DFT results

With ωB97M-V/SMD//B3LYP-D4, we obtain for the aqueous cleavage of the Ge-Ge bond of GeH2(GeH3)-GeH3 (a cluster model of germanium) by water (helped by ethylenediamine) (3 additional explicit water molecules, 1 M etchant, direct pathway without adduct formation) (remark: this method missed its lab check; ωB97M-V's barriers for Ge and SiGe are far above those from measured etch rates) a gas-phase electronic part of the Gibbs energy barrier at 25 °C of 78.0 kJ/mol, a continuum solvation part of the Gibbs energy barrier at 25 °C of 10.2 kJ/mol, a zero-point part of the Gibbs energy barrier at 25 °C of -10.0 kJ/mol, a thermal enthalpy part of the Gibbs energy barrier at 25 °C of 2.0 kJ/mol and an entropic (-TΔS) part of the Gibbs energy barrier at 25 °C of 49.1 kJ/mol.
Calculations on H3PO4-induced splitting of Si(OH)F2-OSiH3 (SiO2 model cluster) at its Si–O bond with H3O⁺ as co-reactant under aqueous conditions (explicit solvation by 3 extra waters, 1 molar etchant in preassociated form, associative channel) with ωB97M-V/SMD//B3LYP-D4 (remark: this method missed its lab check) yield a gas-phase electronic part of the Gibbs energy barrier at 25 °C of -4.6 kJ/mol, a continuum solvation part of the Gibbs energy barrier at 25 °C of -5.1 kJ/mol, a zero-point part of the Gibbs energy barrier at 25 °C of 9.1 kJ/mol, a thermal enthalpy part of the Gibbs energy barrier at 25 °C of -1.4 kJ/mol and an entropic (-TΔS) part of the Gibbs energy barrier at 25 °C of 57.9 kJ/mol.
With ωB97M-V/SMD//B3LYP-D4, we obtain for the cleavage by aqueous HF2⁻ of the P–O bond in the PSG cluster model PO(OH)2-OSi(OH)3 (plus 3 explicit H2O, etchant conc. 1 M, proceeding associatively) (remark: this method missed its lab check) a gas-phase electronic part of the Gibbs energy barrier at 25 °C of 118.1 kJ/mol, a continuum solvation part of the Gibbs energy barrier at 25 °C of -21.5 kJ/mol, a zero-point part of the Gibbs energy barrier at 25 °C of 4.7 kJ/mol, a thermal enthalpy part of the Gibbs energy barrier at 25 °C of 0.4 kJ/mol and an entropic (-TΔS) part of the Gibbs energy barrier at 25 °C of -0.3 kJ/mol.
Calculations on the breaking of the silicon–silicon bond in Si(GeH3)(SiH3)(OH)-SiH3 (a molecular model of SiGe) by the HF2⁻ ion in water (plus 3 explicit H2O, etchant conc. 1 M, proceeding associatively) with ωB97M-V/SMD//B3LYP-D4 (remark: this method missed its lab check; rough, as its top isn't a saddle) yield a gas-phase electronic part of the Gibbs energy barrier at 25 °C of -81.5 kJ/mol, a continuum solvation part of the Gibbs energy barrier at 25 °C of 89.2 kJ/mol, a zero-point part of the Gibbs energy barrier at 25 °C of 5.2 kJ/mol, a thermal enthalpy part of the Gibbs energy barrier at 25 °C of -1.6 kJ/mol and an entropic (-TΔS) part of the Gibbs energy barrier at 25 °C of 59.0 kJ/mol.
Calculations on the aqueous cleavage of the Si-O bond of Si(C3H7)(OH)2-OSiH3 (a cluster model of a low-k film or a silane's monolayer) by OH⁻ (3 further explicit waters, etchant at 1 mol/L, associative path) with ωB97M-V/SMD//B3LYP-D4 (remark: this method missed its lab check) yield a gas-phase electronic part of the Gibbs energy barrier at 25 °C of 29.3 kJ/mol, a continuum solvation part of the Gibbs energy barrier at 25 °C of 22.9 kJ/mol, a zero-point part of the Gibbs energy barrier at 25 °C of 1.3 kJ/mol, a thermal enthalpy part of the Gibbs energy barrier at 25 °C of -5.1 kJ/mol and an entropic (-TΔS) part of the Gibbs energy barrier at 25 °C of 11.9 kJ/mol.
Calculations on the aqueous cleavage of the Si-N bond of Si(NH2)2(OH)-NHSiH3 (a cluster model of silicon nitride) by water (helped by acetic acid) (3 further explicit waters, etchant at 1 mol/L, associative path) with ωB97M-V/SMD//B3LYP-D4 (remark: this method missed its lab check; probably overstates the barrier, as another protonated group would leave first; ωB97M-V's Si-N barriers are far below those from measured etch rates) yield a gas-phase electronic part of the Gibbs energy barrier at 25 °C of 22.8 kJ/mol, a continuum solvation part of the Gibbs energy barrier at 25 °C of 27.0 kJ/mol, a zero-point part of the Gibbs energy barrier at 25 °C of -12.0 kJ/mol, a thermal enthalpy part of the Gibbs energy barrier at 25 °C of -3.5 kJ/mol and an entropic (-TΔS) part of the Gibbs energy barrier at 25 °C of 8.4 kJ/mol.
Calculations on the aqueous cleavage of the Ge-H bond of GeH2(SiH3)-H (a cluster model of SiGe) by water (3 further explicit waters, in pure water, direct path with no adduct) with ωB97M-V/SMD//B3LYP-D4 (remark: this method missed its lab check; ωB97M-V's barriers for Ge and SiGe are far above those from measured etch rates) yield a gas-phase electronic part of the Gibbs energy barrier at 25 °C of 191.6 kJ/mol, a continuum solvation part of the Gibbs energy barrier at 25 °C of -40.4 kJ/mol, a zero-point part of the Gibbs energy barrier at 25 °C of -5.4 kJ/mol, a thermal enthalpy part of the Gibbs energy barrier at 25 °C of -3.0 kJ/mol and an entropic (-TΔS) part of the Gibbs energy barrier at 25 °C of 46.1 kJ/mol.
With ωB97M-V/SMD//B3LYP-D4, we obtain for the aqueous cleavage of the Si-H bond of Si(OH)3-H by HF (3 further explicit waters, etchant at 1 mol/L, associative path) (remark: this method missed its lab check) a gas-phase electronic part of the Gibbs energy barrier at 25 °C of 47.5 kJ/mol, a continuum solvation part of the Gibbs energy barrier at 25 °C of -30.6 kJ/mol, a zero-point part of the Gibbs energy barrier at 25 °C of 5.5 kJ/mol, a thermal enthalpy part of the Gibbs energy barrier at 25 °C of -1.9 kJ/mol and an entropic (-TΔS) part of the Gibbs energy barrier at 25 °C of 51.5 kJ/mol.
With ωB97M-V/SMD//B3LYP-D4, we obtain for F⁻-assisted hydrolysis of the Si–N bond in the silicon nitride cluster model Si(NHSiH3)3-NH2 in aqueous solution (plus 3 explicit H2O, etchant conc. 1 M, proceeding associatively) (remark: this method missed its lab check; ωB97M-V's Si-N barriers are far below those from measured etch rates) a gas-phase electronic part of the Gibbs energy barrier at 25 °C of 42.9 kJ/mol, a continuum solvation part of the Gibbs energy barrier at 25 °C of -12.2 kJ/mol, a zero-point part of the Gibbs energy barrier at 25 °C of 12.3 kJ/mol, a thermal enthalpy part of the Gibbs energy barrier at 25 °C of -4.9 kJ/mol and an entropic (-TΔS) part of the Gibbs energy barrier at 25 °C of 65.8 kJ/mol.
With ωB97M-V/SMD//B3LYP-D4, we obtain for the aqueous cleavage of the Si-H bond of Si(SiH3)3-H (a cluster model of silicon) by HF with H3O⁺ (3 extra explicit H2O, [preassociated etchant] = 1 M, direct route, no adduct) (remark: this method missed its lab check) a gas-phase electronic part of the Gibbs energy barrier at 25 °C of 66.2 kJ/mol, a continuum solvation part of the Gibbs energy barrier at 25 °C of -8.2 kJ/mol, a zero-point part of the Gibbs energy barrier at 25 °C of 1.5 kJ/mol, a thermal enthalpy part of the Gibbs energy barrier at 25 °C of 0.9 kJ/mol and an entropic (-TΔS) part of the Gibbs energy barrier at 25 °C of 53.2 kJ/mol.
Calculations on HF-mediated Ga–N bond scission in the GaN model cluster GaCl2(H2O)-NH2 in water (3 additional explicit waters, etchant concentration 1 mol/L, via initial coordination of the entering group to the metal) with ωB97M-V/SMD//B3LYP-D4 (remark: this method missed its lab check; the metal has fewer neighbors than in many solids, so may react far more easily than its film; the metal may hold too few waters; ωB97M-V's barriers on metals are below measured ones) yield a gas-phase electronic part of the Gibbs energy barrier at 25 °C of -59.0 kJ/mol, a continuum solvation part of the Gibbs energy barrier at 25 °C of 53.7 kJ/mol, a zero-point part of the Gibbs energy barrier at 25 °C of 3.4 kJ/mol, a thermal enthalpy part of the Gibbs energy barrier at 25 °C of 1.0 kJ/mol and an entropic (-TΔS) part of the Gibbs energy barrier at 25 °C of 49.1 kJ/mol.
Calculations on OH⁻-induced Si–Si cleavage of Si(OH)3-SiH3 in water (cluster model for Si) (plus 3 explicit H2O, etchant conc. 1 M, proceeding associatively) with ωB97M-V/SMD//B3LYP-D4 (remark: this method missed its lab check) yield a gas-phase electronic part of the Gibbs energy barrier at 25 °C of 16.9 kJ/mol, a continuum solvation part of the Gibbs energy barrier at 25 °C of 23.3 kJ/mol, a zero-point part of the Gibbs energy barrier at 25 °C of -1.2 kJ/mol, a thermal enthalpy part of the Gibbs energy barrier at 25 °C of -3.9 kJ/mol and an entropic (-TΔS) part of the Gibbs energy barrier at 25 °C of 10.4 kJ/mol.